First-principles data

[hybrid DFT (HSE06)] PtTl₂Cl₆ [Fm3̄m, cubic], (111) surface, 5.6 Å film: mean NN distance = 2.528 Å, separation of the film's two opposite outermost atomic planes = 2.664 Å, separation of the closest pair of atoms = 2.322 Å
[r2SCAN+D3(BJ)] MgMn2O8 [P-3m1], sheet, 3 layers: mean NN distance = 1.628 Å, out-of-plane distance between the outermost atoms = 18.02 Å, mean interlayer distance = 5.737 Å
[r2SCAN+D3(BJ)] HfZrSSe3 [Cm], sheet, 2 layers: mean NN distance = 2.608 Å, out-of-plane distance between the outermost atoms = 9.332 Å, mean interlayer distance = 6.154 Å
[DFT (PBEsol)] Sn₂Ag₂Au₃ [C2/m, monoclinic], (001) surface, 12.7 Å film: mean NN distance = 2.750 Å, separation of the film's two opposite outermost atomic planes = 10.92 Å, separation of the closest pair of atoms = 2.648 Å
[DFT (PBEsol)] Co₃Ge₂ [R3̄m, rhombohedral], (101̄1) surface, 16.6 Å film: mean NN distance = 2.372 Å, separation of the film's two opposite outermost atomic planes = 15.60 Å, separation of the closest pair of atoms = 2.343 Å
[r2SCAN+D3(BJ)] Ta₃CSe₃ [R3̄, rhombohedral], ultrathin sheet, 2 layers: mean NN distance = 2.344 Å, out-of-plane distance between the outermost atoms = 14.99 Å, mean interlayer distance = 9.085 Å
[DFT (r2SCAN)] GaNiPt₄ [Cmmm, orthorhombic], (010) surface, 11.1 Å film: mean NN distance = 2.597 Å, separation of the film's two opposite outermost atomic planes = 9.015 Å, separation of the closest pair of atoms = 2.569 Å
[DFT (r2SCAN)] Rb₂TeCl₂Br₄ [I4/m, tetragonal], (101) surface, 6.1 Å film: mean NN distance = 2.813 Å, separation of the film's two opposite outermost atomic planes = 3.327 Å, separation of the closest pair of atoms = 2.561 Å
[DFT (r2SCAN)] Ga₂InAs₃ [C222₁, orthorhombic], (110) surface, 11.0 Å film: mean NN distance = 2.520 Å, separation of the film's two opposite outermost atomic planes = 9.711 Å, separation of the closest pair of atoms = 2.423 Å
[DFT (r2SCAN)] Sc₆SiTe₅ [C2/m, monoclinic], (010) surface, 6.1 Å film: mean NN distance = 2.732 Å, separation of the film's two opposite outermost atomic planes = 4.363 Å, separation of the closest pair of atoms = 2.532 Å
[DFT (r2SCAN)] Pt₂Co₅ [C2/m, monoclinic], (001) surface, 11.4 Å film: mean NN distance = 2.467 Å, separation of the film's two opposite outermost atomic planes = 10.14 Å, separation of the closest pair of atoms = 2.361 Å
[HSE06+D3] Bi2Te3 [R3m], sheet, 2 layers: mean NN distance = 3.083 Å, out-of-plane distance between the outermost atoms = 18.24 Å, mean interlayer distance = 10.68 Å